Q: What does HSE06@PBE give for the (11-20) facet of ordered In0.5Ga0.5N in R3m, No. 160 (10.2 Å thin film)?
A: The electron affinity is 4.66 eV.

Q: What does PBE+D3(BJ) give for a sheet of SnPtS2Se2 in Pm (2 layers) (remark: doubtful)?
A: The electron affinity is 5.14 eV.

Q: What does GGA-PBEsol give for Ga(V)⁰ in GaVC2 (gallium vanadium carbide) in R3m, No. 160 (28-site supercell, all Δμ = 0 relative to the elemental phases) (remark: doubtful)?
A: The formation energy is 2.67 eV.

Task: estimate the PBE+D3(BJ) result for Bi2SbAsS4I4 in Pm, No. 6.
Answer: electron effective mass 0.34 m_e